Calculated properties

the monoclinic CrTi$_2$S$_6$ (10-1) surface in C2/m, No. 12 (outermost layer S, subsurface S, Cr and S and, on the other side, outermost layer S, subsurface S, Ti and S) was studied in r²SCAN+rVV10, where its mean surface energy equals 0.40 J/m² and its mean tensile surface stress averaged over directions equals 0.2 N/m.
The point defect $\mathrm{Ge_{S}}$ in monoclinic Cu$_2$GeS$_3$ (4a site (0.38, 0.08, 0.13), most favorable growth conditions for the defect) was studied in r²SCAN with HSE06 band edges (remark: further charges may be stable), where its formation energy with Fermi level at valence band top (charge -1) equals 1.74 eV and its formation energy with Fermi level at valence band top (charge -2) equals 2.99 eV.
Within r2SCAN, the (101) surface of DyZn12 in I4/mmm (ending in half a plane of Zn over DyZn4) is found to have a work function of 4.06 eV.
the rhombohedral MgCN$_2$ (11-20) surface in R-3m, No. 166 (outermost layer MgCN$_2$, subsurface MgCN$_2$, from the bulk band edges) was studied in r2SCAN, where its electron affinity equals 1.25 eV.
Within r²SCAN+rVV10, the chalcopyrite CdSnAs$_2$ (101) surface in I-42d, No. 122 (outermost layer As, subsurface Cd, As and Sn) is found to have a work function of 4.48 eV.
The (001) surface of Cd2Sn2As3P in C2 (ending in half a plane of As over Cd, from the bulk band edges) was studied in HSE06, where its ionization potential equals 4.87 eV.
Li on Hf's site in RbLiHfS3 in Cmcm (in the growth that favours it most) was studied in r²SCAN with HSE06 band edges (remark: further charges may be stable), where its formation energy with Fermi level in mid gap equals 1.18 eV.
Within HSE06, Sc on Hf's site next to Ta on Hf's site in HfO2 in Pca21 (remark: some electrons of Sc_Hf–Ta_Hf(-5) may be the host's own; Sc_Hf–Ta_Hf(-5) may not be converged) is found to have a net spin moment (charge -5) of 1 μB.